Calculated properties

Compound	Case	Functional	Remark	log10 of the reaction rate per free site (s⁻¹) from the gas phase at 1 Torr and 100 °C	log10 of the reaction rate per free site (s⁻¹) from the gas phase at 1 Torr and 200 °C	log10 of the reaction rate per free site (s⁻¹) from the gas phase at 1 Torr and 300 °C	log10 of the reaction rate per free site (s⁻¹) from the gas phase at 1 Torr and 400 °C	log10 of the rate constant (s⁻¹) for reaction from the adsorbed state at 100 °C	log10 of the rate constant (s⁻¹) for reaction from the adsorbed state at 200 °C
amorphous SiO2 with 4.1 OH per nm²	reaction (O)2SiHCl* + H2O → (O)2SiH(OH)* + HCl (co-reactant's ligand exchange; following O-H* + SiHCl3 → O-SiHCl2* + HCl and then O-H* + O-SiHCl2* → (O)2SiHCl* + HCl; the grafted Si is bonded to two O of the surface), 1.45 nm² cell	transition-state theory on rev-vdW-DF2//r2SCAN+rVV10	r2SCAN+rVV10 missed its lab check on barriers; one patch of a glass that a learned potential made; the saddle may be that of another motion	-3.7	-2.8	-2.2	-1.7	-0.4	1.8